HSE06-D3(BJ)//r2SCAN+rVV10 gives the reaction O-H* + O-InCl2* → (O)2InCl* + HCl (later ligand exchange; following O-H* + InCl3 → O-InCl2* + HCl; the grafted In is bonded to one O and one OH of the surface) on amorphous SiO₂ surface with 4.1 OH groups per square nanometer (computational cell spanning 1.45 nm^2) (remark: one patch of a glass that a learned potential made) a theoretical energy gap of the unreacted thin slab including surface states of 6.11 eV, an E_HOMO − E_vac of the slab before the reaction step of -8.98 eV and a pre-reaction slab LUMO (vs. vacuum) of -2.87 eV.